Computed values

formula & space group & case & method & remark & substitution energy E_sub [eV] \\
\hline
Cs2Li3At5 & C2/m & Pb(Li) (6-fold site), 1 in 9 & PBEsol & - & 2.4 \\
M-type GdTaO4 & C2/c & Hf substituting for Gd, 1 in 4 & PBEsol & doubtful & 2.0 \\
NbCoSi & P4/nmm & Ga(Si), 1 in 8 & SOGGA & doubtful: it includes the strain energy of another functional's geometry & 1.4 \\
In5P2As3 & F222 & Se(As) (site 2 of 2), 1 in 9 & PBEsol & - & 0.1 \\
Ga5P3Se3 & Pm & As substituting for Se (2-fold site), 1 in 9 & HSE06 & - & 1.8 \\
CoPtO4 & I41md & Al substituting for Co, 1 in 4 & mBEEF & doubtful: it includes the strain energy of another functional's geometry & -4.9 \\
Co2Pd3Ni3 & Cm & Pt(Pd) (next to 2 Co, 5 Ni and 5 Pd), 1 in 9 & r2SCAN+rVV10 & doubtful: it includes the strain energy of another functional's geometry & -0.3 \\
Mo3Co & Pm-3n & Ni substituting for Co, 1 in 8 & MS1 & doubtful: it includes the strain energy of another functional's geometry & -0.2 \\
Ta2RhC & R-3m & Mo(Ta), 1 in 14 & mBEEF & doubtful: it includes the strain energy of another functional's geometry & 1.0 \\
Ru & - & Gd(Ru), 1 in 36 & PBEsol & - & 1.8 \\
Pd3TlH & Pm-3m & Hg substituting for Tl, 1 in 7 & rMS-RPBEl & doubtful: it includes the strain energy of another functional's geometry & 0.3 \\
LaAuS2 & Pc & Se substituting for S (next to 2 Au), 1 in 16 & optB88-vdW & doubtful: it includes the strain energy of another functional's geometry & 0.6 \\